Calculated properties

HISS run on La₂Pt₃GaSi₄ (space group C222), Lu_La center, 1-in-6 replacement finished: density of states within about 0.4 eV of the Fermi energy = 0.249 states/eV per atom
DFT (PBEsol) run on Sc₂SbBi (space group P6₃/mmc) (remark: doubtful) finished: density of states within about 0.4 eV of the Fermi energy = 0.283 states/eV per atom
DFT-LDA run on Sc₂PdCuAl₄ (space group Amm2) finished: density of states within about 0.4 eV of the Fermi energy = 0.388 states/eV per atom
r²SCAN-L run on TiV5Pd2 (space group P-4m2), Mo substituting for Ti, 1 in 4 finished: density of states within about 0.4 eV of the Fermi energy = 1.266 states/eV per atom
r2SCAN meta-GGA run on Mn₄FeGe₃ (space group P3̄1m), neutral Fe_Ge center, supercell of 32 atoms finished: density of states within about 0.4 eV of the Fermi energy = 0.428 states/eV per atom, electron spin polarization in an energy window around E_F = -21.52 %, M_tot per cell = 63.64 Bohr magnetons, maximum site-projected spin moment = 3.715 Bohr magnetons
HSE06 hybrid DFT run on Pd₃Cu₃In₂ (space group Pmmm), Pt_Pd center (site 2 of 3), 1-in-12 replacement finished: density of states within about 0.4 eV of the Fermi energy = 0.257 states/eV per atom
HSE06 hybrid DFT run on Sr₂Pt₄Ga₃Sb (space group P4̄m2) finished: density of states within about 0.4 eV of the Fermi energy = 0.314 states/eV per atom
HSE06 hybrid DFT run on BaPd3Ga2 (space group P6/mmm), neutral Ba vacancy, 36-atom cell finished: density of states within about 0.4 eV of the Fermi energy = 0.245 states/eV per atom